orthorhombic CsMgAgS2 in Cmme by SCAN (remark: doubtful: it includes the strain energy of another functional's geometry) -> formation energy -1.23 eV/atom
tetragonal CdSe in P4_2/mnm by LDA (remark: doubtful: it includes the strain energy of another functional's geometry) -> formation energy -0.47 eV/atom [experiment: CdSe (hexagonal, P63mc): formation enthalpy = -144.8 kJ/mol (298 K)]
A15 W3Si by RPA@r2SCAN -> formation energy -0.01 eV/atom
Ba2Sr3Ca in Amm2 by HSE06 -> formation energy 0.03 eV/atom
Ca2PbI6 in P-31m, sheet, 1 layer by r2SCAN (remark: doubtful: it includes the strain energy of another functional's geometry) -> formation energy -1.64 eV/atom
rhombohedral ScZr3Ru4 in R-3m by r2SCAN -> formation energy -0.75 eV/atom
rhombohedral Pd3Au3Ag3In5Sn in R3 by r2SCAN -> formation energy -0.23 eV/atom
cubic MnFe2Ge in F-43m by PET-OMat-S (machine-learned potential) -> formation energy -0.06 eV/atom